First-principles data

* Be2Sn2PAs3 (C2), +1.5% biaxial strain in the (001) plane: r2SCAN lowest optical phonon at the zone centre (negative if imaginary) 89.04 cm⁻¹
* Rh2TiHfBa2P4 (C222): HSE12 calculated band gap 0.00 eV
* monoclinic NiP2 (C2/c), +1.5% biaxial strain in the (010) plane: r2SCAN lowest optical phonon at the zone centre (negative if imaginary) 122.2 cm⁻¹
* NbTaO2I6 (Cm): PBEsol (remark: doubtful: it includes the strain energy of another functional's geometry) formation energy -1.34 eV per atom
* K2TeBr4I2 (I4/m), fixed Rb2TeBr4I2 cell: PBEsol calculated band gap 1.79 eV
* AlInYLa (F-43m), fixed LaYInZn cell: LDA density of states within about 0.2 eV of the Fermi level 0.448 states/eV per atom, mean Fermi velocity 4.454 10⁵ m/s
* Ba2NaSbO (P4/mmm): MACE-MPA-0+D3(BJ) (machine-learned potential) volume 28.3 Å³ per atom
* CdCuCsS2 (Cmme), fixed CsCuCdSe2 cell: r2SCAN mean distance to the nearest neighbour 2.569 Å, mean distance from the S site to its first shell of neighbours 2.159 Å